Within r²SCAN+rVV10, TlCuAmSe3 (Cmcm) is found to have a number of electrons in occupied 6s states per Tl atom of 1.9, an occupied Tl 6s band center relative to the Fermi level of -4.47 eV, a number of electrons in occupied 6p states per Tl atom of 0.9, a number of electrons in occupied 3d states per Cu atom of 9.6, an occupied Cu 3d band center relative to the Fermi level of -2.38 eV and a number of electrons in occupied 6d states per Am atom of 2.3.

Within DFT-r2SCAN, Sr2LaNbO6 (P21/c) is found to have a number of electrons in occupied 5d states per La atom of 1.2, a barycentre of the filled part of the La 5d band referenced to the valence band edge E_v of -2.13 eV, a number of electrons in occupied 4f states per La atom of 0.3, a barycentre of the filled part of the La 4f band referenced to the valence band edge E_v of -1.09 eV, a number of electrons in occupied 4d states per Nb atom of 2.5 and a barycentre of the filled part of the Nb 4d band referenced to the valence band edge E_v of -3.07 eV.

Within DFT-r2SCAN, YCu2GaSi (I4mm) is found to have a number of electrons in occupied 4d states per Y atom of 2.2, an occupied Y 4d band center relative to the Fermi level of -2.54 eV, a number of electrons in occupied 3d states per Cu atom of 9.7, an occupied Cu 3d band center relative to the Fermi level of -3.57 eV, a number of electrons in occupied 4s states per Ga atom of 1.2 and an occupied Ga 4s band center relative to the Fermi level of -7.00 eV.

Within DFT-r2SCAN, Eu4PdPt3 (Pmm2) is found to have a number of electrons in occupied 5d states per Eu atom of 1.5, an occupied Eu 5d band center relative to the Fermi level of -2.53 eV, a number of electrons in occupied 4f states per Eu atom of 6.8, an occupied Eu 4f band center relative to the Fermi level of -0.28 eV, a number of electrons in occupied 4d states per Pd atom of 9.3 and an occupied Pd 4d band center relative to the Fermi level of -2.77 eV.

Within DFT-r2SCAN, CdCr2SeS3 (Imm2) is found to have a number of electrons in occupied 4d states per Cd atom of 10, a barycentre of the filled part of the Cd 4d band referenced to the valence band edge E_v of -8.22 eV, a number of electrons in occupied 3d states per Cr atom of 4.7, a barycentre of the filled part of the Cr 3d band referenced to the valence band edge E_v of -2.03 eV, a number of electrons in occupied 4p states per Se atom of 4.8 and a barycentre of the filled part of the Se 4p band referenced to the valence band edge E_v of -2.47 eV.

Within DFT-r2SCAN, MnAl2 (Cmmm) is found to have a number of electrons in occupied 3d states per Mn atom of 5.8, an occupied Mn 3d band center relative to the Fermi level of -2.78 eV, a number of electrons in occupied 3p states per Al atom of 2.4 and an occupied Al 3p band center relative to the Fermi level of -4.29 eV.

PdSnTe (Pca21) was studied in DFT-r2SCAN, where its number of electrons in occupied 5s states per Te atom equals 1.8, its occupied Te 5s band center relative to the Fermi level equals -11.38 eV, its number of electrons in occupied 5p states per Te atom equals 4.2 and its occupied Te 5p band center relative to the Fermi level equals -2.98 eV.

Within r²SCAN+U, CdFeNpO6 (P42nm) is found to have a number of electrons in occupied 5f states per Np atom of 3.5, a barycentre of the filled part of the Np 5f band referenced to the valence band edge E_v of -2.30 eV, a number of electrons in occupied 2p states per O atom of 4.7 and a barycentre of the filled part of the O 2p band referenced to the valence band edge E_v of -2.52 eV.

ZrAl (P4/mmm) was studied in DFT-r2SCAN, where its number of electrons in occupied 4d states per Zr atom equals 3.2, its occupied Zr 4d band center relative to the Fermi level equals -1.75 eV, its number of electrons in occupied 3p states per Al atom equals 2.2 and its occupied Al 3p band center relative to the Fermi level equals -2.65 eV.

C14H14CdN6O3S2 (C2/c) was studied in r²SCAN+rVV10, where its number of electrons in occupied 2p states per N atom equals 3.9, its barycentre of the filled part of the N 2p band referenced to the valence band edge E_v equals -4.39 eV, its number of electrons in occupied 1s states per H atom equals 0.6, its barycentre of the filled part of the H 1s band referenced to the valence band edge E_v equals -6.57 eV, its number of electrons in occupied 3p states per S atom equals 4.4 and its barycentre of the filled part of the S 3p band referenced to the valence band edge E_v equals -1.86 eV.

Cu5Al (Cmmm) was studied in DFT-r2SCAN, where its number of electrons in occupied 3d states per Cu atom equals 9.8, its occupied Cu 3d band center relative to the Fermi level equals -3.33 eV, its number of electrons in occupied 3p states per Al atom equals 2.7 and its occupied Al 3p band center relative to the Fermi level equals -4.25 eV.

Within r²SCAN+rVV10, Na3TlAs2 (Ibam) is found to have a number of electrons in occupied 6s states per Tl atom of 1.4, a barycentre of the filled part of the Tl 6s band referenced to the valence band edge E_v of -6.28 eV, a number of electrons in occupied 6p states per Tl atom of 1.6, a number of electrons in occupied 4s states per As atom of 1.7, a barycentre of the filled part of the As 4s band referenced to the valence band edge E_v of -9.34 eV and a number of electrons in occupied 4p states per As atom of 4.2.

Within DFT-r2SCAN, Sr2Ir2Si (C2/c) is found to have a number of electrons in occupied 5d states per Ir atom of 8.4, an occupied Ir 5d band center relative to the Fermi level of -2.49 eV, a number of electrons in occupied 3p states per Si atom of 3.0 and an occupied Si 3p band center relative to the Fermi level of -3.74 eV.

K3Gd(C2O4)3·3H2O (P-1) was studied in r²SCAN+rVV10, where its number of electrons in occupied 1s states per H atom equals 0.4, its barycentre of the filled part of the H 1s band referenced to the valence band edge E_v equals -6.66 eV, its number of electrons in occupied 2p states per C atom equals 1.9, its barycentre of the filled part of the C 2p band referenced to the valence band edge E_v equals -6.23 eV, its number of electrons in occupied 2p states per O atom equals 4.8 and its barycentre of the filled part of the O 2p band referenced to the valence band edge E_v equals -3.17 eV.

Within DFT-r2SCAN, La2YAu3 (Cmmm) is found to have a number of electrons in occupied 5d states per La atom of 2.3, an occupied La 5d band center relative to the Fermi level of -2.41 eV, a number of electrons in occupied 4f states per La atom of 0.2, an occupied La 4f band center relative to the Fermi level of -2.04 eV, a number of electrons in occupied 4d states per Y atom of 2.0 and an occupied Y 4d band center relative to the Fermi level of -2.61 eV.

Within DFT-r2SCAN, CrNi12Ga3 (P4/mmm) is found to have a number of electrons in occupied 4p states per Ga atom of 2.5 and an occupied Ga 4p band center relative to the Fermi level of -4.40 eV.